Al2GaSb3 (I-4m2), at 1.5 GPa by GGA-PBEsol (remark: without LO-TO splitting) -> highest phonon wavenumber at q = 0 (without LO–TO splitting) 343 cm-1
Ag3Zn2Mg3 (P-62m) by SevenNet-0 (machine-learned potential) (remark: without LO-TO splitting) -> highest phonon wavenumber at q = 0 (without LO–TO splitting) 236 cm-1
ScBaSiF (P4/nmm), +0.75% biaxial strain in the (100) plane by HISS (remark: without LO-TO splitting) -> highest phonon wavenumber at q = 0 (without LO–TO splitting) 327 cm-1
ScLiS2 (R3m) by r²SCAN (remark: without LO-TO splitting) -> highest phonon wavenumber at q = 0 (without LO–TO splitting) 459 cm-1
Cu2ZnSnSe3S (Cm) by GGA-PBEsol (remark: without LO-TO splitting) -> highest phonon wavenumber at q = 0 (without LO–TO splitting) 305 cm-1
KRbMg3GeP4 (P2), -2.4% uniaxial strain along [001] by GGA-PBEsol (remark: without LO-TO splitting) -> highest phonon wavenumber at q = 0 (without LO–TO splitting) 374 cm-1
Sn7C (Pmm2), -0.75% uniaxial strain along [001] by GGA-PBEsol (remark: without LO-TO splitting) -> highest phonon wavenumber at q = 0 (without LO–TO splitting) 494 cm-1
AlScBi2O6 (R3), +1.5% biaxial strain in the (0001) plane by r2SCAN+D3(BJ) (remark: without LO-TO splitting) -> highest phonon wavenumber at q = 0 (without LO–TO splitting) 702 cm-1
Mg2B (P-3m1) by HSE (remark: without LO-TO splitting) -> highest phonon wavenumber at q = 0 (without LO–TO splitting) 829 cm-1
Ga2LaBaO6 (Fm-3m) by SevenNet-l3i5 (machine-learned potential) (remark: without LO-TO splitting) -> highest phonon wavenumber at q = 0 (without LO–TO splitting) 680 cm-1
Cd3PbSe2S2 (C2), +3% shear strain between [001] and [010] by GGA-PBEsol (remark: without LO-TO splitting) -> highest phonon wavenumber at q = 0 (without LO–TO splitting) 285 cm-1
MnTiBa2O6 (Fm-3m), on the lattice of Ba2ZrMnO6 by r²SCAN (remark: without LO-TO splitting) -> highest phonon wavenumber at q = 0 (without LO–TO splitting) 628 cm-1
MgAgCl3 (R-3), +4.5% biaxial strain in the (0001) plane, other dimensions held by r2SCAN+D3(BJ)-ATM (remark: without LO-TO splitting) -> highest phonon wavenumber at q = 0 (without LO–TO splitting) 271 cm-1
ZrHfO4 (I-4m2) by GGA-PBEsol (remark: without LO-TO splitting) -> highest phonon wavenumber at q = 0 (without LO–TO splitting) 638 cm-1
In3GaP2Sb2 (C2/m) by GGA-PBEsol (remark: without LO-TO splitting) -> highest phonon wavenumber at q = 0 (without LO–TO splitting) 222 cm-1
LaHBrI (P63mc) by vdW-DF3-opt1 (remark: without LO-TO splitting) -> highest phonon wavenumber at q = 0 (without LO–TO splitting) 981 cm-1